{"compound": "LuInO3", "space_group": "R-3c", "method": "PBE", "electron effective mass [m0]": 0.27}
{"compound": "Zr₂N₂O", "space_group": "I4/mmm", "method": "PBEsol", "remark": "doubtful", "electron effective mass [m0]": 0.32}
{"compound": "Si8CGe7", "space_group": "C2", "system": "+1.5% biaxial strain in the (001) plane, other dimensions held", "method": "GFN1-xTB (tight binding)", "remark": "doubtful", "electron effective mass [m0]": 0.21}
{"compound": "indium yttrium aluminum nitride In₂YAlN₄", "space_group": "P3m1", "method": "LDA", "electron effective mass [m0]": 0.15}
{"compound": "magnesium chromate(VI)", "space_group": "Cmcm", "system": "-1% [001] uniaxial strain", "method": "optB88-vdW", "electron effective mass [m0]": 2.70}
{"compound": "lithium rhodium scandium oxide Li₂RhScO₄", "space_group": "P3̄m1", "system": "lattice parameters set to Li₂RhAlO₄ values", "method": "WC", "electron effective mass [m0]": 0.82}
{"compound": "Ge₅Si₁₁", "space_group": "Pm", "system": "(001) biaxial strain, ε = -0.5%", "method": "r2SCAN", "electron effective mass [m0]": 0.27}
{"compound": "Li₅F₃Cl₂", "space_group": "R3̄m", "system": "under 6 GPa", "method": "rev-vdW-DF2", "electron effective mass [m0]": 0.72}
{"compound": "sodium hydride", "space_group": "Fm3̄m", "system": "+1.2% [001] uniaxial strain", "method": "LDA", "electron effective mass [m0]": 0.45}
{"compound": "scandium gallium aluminum oxide ScGaAl₂O₆", "space_group": "R3", "method": "r2SCAN", "electron effective mass [m0]": 0.54}
{"compound": "Hf₃S₄Se₂", "space_group": "P3̄m1", "system": "P3̄m1 chemical order, 33% hetero-pairs", "method": "PBE+D3(BJ)", "electron effective mass [m0]": 0.55}
{"compound": "HfSnSi₂O₈", "space_group": "I4̄m2", "method": "PBE", "electron effective mass [m0]": 0.41}
{"compound": "Zn₂STe", "space_group": "P3m1", "method": "revPBE", "electron effective mass [m0]": 0.15}
{"compound": "GaB2P3", "space_group": "Cmc21", "system": "-1.2% biaxial strain in the (100) plane", "method": "PBE", "remark": "doubtful: the gap is so narrow that the bands may be inverted", "electron effective mass [m0]": 0.40}
{"compound": "BaSrHfTiO₆", "space_group": "Pmm2", "method": "r2SCAN", "electron effective mass [m0]": 0.71}
{"compound": "willemite-II Si3N4", "space_group": "I-43d", "method": "PBEsol", "remark": "doubtful: the k-points may have missed a band edge, or a crossing of bands", "electron effective mass [m0]": 0.77, "measured": "Si3N4 (amorphous): electron mass = 0.5 m_e (film, approximate value)"}